- Ni3Fe4Cu (Cmmm): DFT-r2SCAN compression modulus 191 GPa
- YRhZn3Cd (R3m): SOGGA compression modulus 112 GPa
- Sr3Ca5 (Cmmm): DFT-HSE06 compression modulus 15 GPa
- SrLa4Te5 (I4/mmm): DFT-PBEsol compression modulus 56 GPa
- MoWSi6C8 (Amm2): MACE-MPA-0 (machine-learned potential) compression modulus 181 GPa
- RuIr2Co9 (P-6m2): MACE-MPA-0 (machine-learned potential) compression modulus 231 GPa
- Ba4Cu4TeSSe4 (P-1): PET-OMat-S+D3(BJ) (machine-learned potential) compression modulus 49 GPa
- La5Ag4Sn (P4/mmm): PET-OMat-S (machine-learned potential) compression modulus 48 GPa
- LaY3Sc4Pt8 (I4/mmm): PET-MAD-S 1.6 (machine-learned potential) compression modulus 104 GPa
- In3NAsSb (Cm): PET-OMat-S (machine-learned potential) compression modulus 55 GPa
- BaSrMg2In6 (C222): DFT-HSE06 compression modulus 39 GPa
- Mg2Rh3Si (Cmmm): PET-OMAD-S (machine-learned potential) compression modulus 152 GPa